r2SCAN+rVV10 run on (0001)-cut slab of B4 (wurtzite, P63mc) ZnO with 2 cationic layers and vacuum on both sides, bare, faces named by its polarization as cut (remark: not checked against measurements; the film left that phase as it relaxed, and what it became depends on the search) finished: excess stress per surface in the direction of the 3.23 Å cell edge (positive values tensile) = -3.06 N/m, half the slab's total excess 2D stress perpendicular to the 3.23 Å lattice vector (tensile positive) = -3.06 N/m, abs. excess shear stress (per face, along the 3.23 Å cell axis) = 0.00 N/m